[HSE12] ordered Ge0.75Si0.25C (Cm): calculated band gap = 0.67 eV
[WC] alpha-GaBr2 (Pnna), (001) surface, 5.0 Å thin film: calculated band gap = 3.41 eV